DFT results

- lanthanum monosilicate [#14], Hf dopant on a La site (7-fold site), 1 in 8: DFT-PBEsol (remark: doubtful: the result may have an error that comes from the set-up or the analysis) maximum spin magnetic moment on a single atom 0.084 μB
- FeWO4Cl [#129]: DFT-PBEsol (remark: not the ground state) maximum spin magnetic moment on a single atom 4.072 μB
- Ag2Cr2SnS6 [#12]: TASK maximum spin magnetic moment on a single atom 3.307 μB
- VMoF6 [R-3], (10-10) surface, 4.5 Å film: LDA+U maximum spin magnetic moment on a single atom 2.386 μB
- Ag2MnCr2S6 [#12]: r²SCAN+rVV10 maximum spin magnetic moment on a single atom 3.218 μB
- M'-yttrium orthotantalate [#13], Ca dopant on a Ta site, 1 in 4: DFT-r2SCAN (remark: doubtful) maximum spin magnetic moment on a single atom 0.762 μB
- CsCaMnCl6 [#5], (100) surface plane, 3.5 Å film: DFT-HSE06 maximum spin magnetic moment on a single atom 3.736 μB
- RbMgIrCl6 [#149], neutral H in an interstitial position, 27-atom cell: r²SCAN+rVV10 (remark: doubtful: the result may have an error that comes from the set-up or the analysis) maximum spin magnetic moment on a single atom 0.319 μB